Simulation summary

Within PET-OMat-S (machine-learned potential), RuNi (P4/mmm) is found to have a bulk modulus of 244 GPa.

Within PET-OMat-S (machine-learned potential), ordered Hf₀.₅Ti₀.₅Ge (R-3m) is found to have a bulk modulus of 106 GPa.